Simulation summary

When a Hf substitutional on In adjacent to a native O interstitial (Hf_{In}–O_{i}) in monoclinic InGaZnO4 [P2/m, monoclinic] (Ga and Zn ordered in rows, charge +1, on the In site with 6 O at 2.17 to 2.23 Å and the O site with 1 Ga at 1.94 Å and 3 In at 2.21 to 2.23 Å, atom: O with 1 O at 1.46 Å, 1 Ga at 1.98 Å and 1 Hf at 2.19 Å, part of the defect) is calculated with r2SCAN ΔSCF (remark: such values missed their lab check), the core-level O 1s binding-energy shift (relative to the mean over O's sites in the perfect crystal) is 2.03 eV, the initial-state part of the O 1s shift (relative to the mean over O's sites in the perfect crystal) is 1.69 eV and the final-state (screening) part of the O 1s shift (relative to the mean over O's sites in the perfect crystal) is 0.34 eV.